r2SCAN run on ruthenium in P6_3/mmc, Si on Ru's site at the I2 stacking fault on (0001) finished: Bader charge of Si at the site nearest the fault plane = 0.26 e, d_min(Si–X) at the site nearest the fault plane, X = any neighboring atom = 2.676 Å, Bader charge on Si in the bulk-like region far from the fault = 0.34 e, shortest bond length of Si in the bulk-like region away from the fault = 2.634 Å, relaxation volume far from the fault = -0.9 Å³
r²SCAN on r²SCAN+rVV10 geometries run on bare (100)-oriented silicon surface with asymmetric dimers in a primitive (2×2) pattern, surface Si atom (bonded to 3 Si, and to F of the adsorbate; 0.3 Å below the adsorbate-free surface's top heavy atom; one of 3 alike) beside reacted SF4 (split into FS (on Si) and 3 × F (on Si)), θ = 0.85 nm⁻² (remark: other products may be lower) finished: atoms-in-molecules (AIM) charge on Si in the ground state = 0.80 e, QTAIM charge of Si in the presence of the core hole, including the hole's charge = -0.20 e, highest minus lowest initial-state Si 2p3/2 core-level shift (CLS) among like atoms = 0.28 eV
r²SCAN on r²SCAN+rVV10 geometries run on hydroxylated m-HfO2(-111) with terminal and bridging OH coverages of 2.3 and 2.3 nm⁻², Si atom (in Cl3Si; bonded to 3 Cl, and to 2 O of the surface) of reacted SiCl4 (split into Cl3Si (on Hf and O) and Cl (on Hf)), θ = 0.76 nm⁻² (remark: other products may be lower) finished: atoms-in-molecules (AIM) charge on Si in the ground state = 3.02 e, QTAIM charge of Si in the presence of the core hole, including the hole's charge = 2.60 e, extra electrons in the adsorbate's Bader volumes with the core hole relative to the ground state (overestimate of charge transfer) = 0.42
r²SCAN on r²SCAN+rVV10 geometries run on bare, unpassivated (001) surface of the C54 polymorph of TiSi2, surface Si atom (bonded to Si and 4 Ti, and to Ti of the adsorbate; 0.2 Å below the adsorbate-free surface's top heavy atom; one of 2 alike) beside reacted TiCl4 (split into Cl3Ti (on Si and Ti) and Cl (on Ti)), θ = 0.64 nm⁻² (remark: the thin slab distorts; the surface is metastable, as it has a lower form; other products may be lower) finished: atoms-in-molecules (AIM) charge on Si in the ground state = -0.61 e, QTAIM charge of Si in the presence of the core hole, including the hole's charge = -1.20 e, highest minus lowest initial-state Si 2p3/2 core-level shift (CLS) among like atoms = 0.20 eV
r²SCAN on r²SCAN+rVV10 geometries run on a-SiO2 functionalized with OH at 4.1 groups/nm², Si atom (in Cl5Si2; bonded to 3 Cl and Si) of the adsorbed product of the step O-H* + Si2Cl6 → O-Si(SiCl3)Cl2* + HCl (SiCl3 = trichlorosilyl), θ = 0.69 nm⁻² (remark: one small patch, and a learned potential made the glass; the surface is metastable, as it has a lower form; the product may have lower forms) finished: atoms-in-molecules (AIM) charge on Si in the ground state = 2.07 e, QTAIM charge of Si in the presence of the core hole, including the hole's charge = 1.36 e, extra electrons in the adsorbate's Bader volumes with the core hole relative to the ground state (overestimate of charge transfer) = 0.08
r²SCAN on r²SCAN+rVV10 geometries run on bare β-Si3N4(0001), surface Si atom (bonded to 3 N and H; 0.3 Å below the adsorbate-free surface's top heavy atom) beside intact adsorbed SiH4, coverage 0.67 per nm² (remark: the surface is metastable, as it has a lower form; at best metastable, as a reacted form is lower) finished: atoms-in-molecules (AIM) charge on Si in the ground state = 2.96 e, QTAIM charge of Si in the presence of the core hole, including the hole's charge = 2.73 e
r²SCAN on r²SCAN+rVV10 geometries run on pristine CoSi2(111) terminated by a complete Si–Co–Si triple layer, surface Si atom (bonded to 3 Co and 3 Si, and to C of the adsorbate; 0.1 Å below the adsorbate-free surface's top heavy atom) beside intact adsorbed CF3, θ = 0.91 nm⁻² (remark: at best metastable, as a reacted form is lower) finished: atoms-in-molecules (AIM) charge on Si in the ground state = 0.95 e, QTAIM charge of Si in the presence of the core hole, including the hole's charge = -0.04 e
r²SCAN on r²SCAN+rVV10 geometries run on adsorbate-free (100) surface of Si0.5Ge0.5 with p(2×2)-ordered tilted dimers, surface Si atom (bonded to Si and 2 Ge; 0.9 Å below the surface's top heavy atom; one of 2 alike) (remark: one random arrangement of the alloy) finished: atoms-in-molecules (AIM) charge on Si in the ground state = 0.05 e
r2SCAN run on 4H-silicon carbide, complex formed by the hydrogen interstitial and a carbon-site vacancy, 4H phase, q = +1, C lattice site with 4 C–Si distances of 1.89 Å finished: q_Bader(Si) averaged over 2 atoms 3.2 Å from the defect center = 2.75 e, net Bader charge of one carbon atom located 3.5 Å from the centre of the defect = -2.71 e
r²SCAN on r²SCAN+rVV10 geometries run on bare Ir(111) surface, Si atom (in CH3Cl2Si; bonded to C and 2 Cl, and to Ir of the surface) of reacted SiMeCl3 (split into CH3Cl2Si (on Ir) and Cl (on Ir)), θ = 0.98 nm⁻² (remark: other products may be lower) finished: atoms-in-molecules (AIM) charge on Si in the ground state = 2.46 e, QTAIM charge of Si in the presence of the core hole, including the hole's charge = 1.42 e, extra electrons in the adsorbate's Bader volumes with the core hole relative to the ground state (overestimate of charge transfer) = 1.25
r²SCAN on r²SCAN+rVV10 geometries run on clean α-Al2O3(0001) slab, Si atom (in CH3Cl2Si; bonded to C and 2 Cl, and to O of the surface) of reacted SiMeCl3 (split into CH3Cl2Si (on Al and O) and Cl (on Al)), θ = 0.73 nm⁻² (remark: other products may be lower) finished: atoms-in-molecules (AIM) charge on Si in the ground state = 2.91 e, QTAIM charge of Si in the presence of the core hole, including the hole's charge = 2.35 e, extra electrons in the adsorbate's Bader volumes with the core hole relative to the ground state (overestimate of charge transfer) = 0.28
r²SCAN on r²SCAN+rVV10 geometries run on clean NiSi(010) (Pnma setting, b the shortest axis), surface Si atom (bonded to 4 Ni and Si, and to Mo of the adsorbate; 0.2 Å above the adsorbate-free surface's top heavy atom) beside reacted MoOCl4 (split into Cl3MoO (on Ni and Si) and Cl (on Si)), θ = 0.89 nm⁻² (remark: the thin slab distorts; the surface is metastable, as it has a lower form; other products may be lower) finished: atoms-in-molecules (AIM) charge on Si in the ground state = 0.28 e, QTAIM charge of Si in the presence of the core hole, including the hole's charge = -0.52 e
r²SCAN on r²SCAN+rVV10 geometries run on gaseous bis(bis(trimethylsilyl)amido)tin (Sn(hmds)2), Si atom (bonded to N and 3 C; one of 4 alike), one molecule in free space finished: atoms-in-molecules (AIM) charge on Si in the ground state = 2.86 e, QTAIM charge of Si in the presence of the core hole, including the hole's charge = 2.19 e, highest minus lowest initial-state Si 2p3/2 core-level shift (CLS) among like atoms = 0.06 eV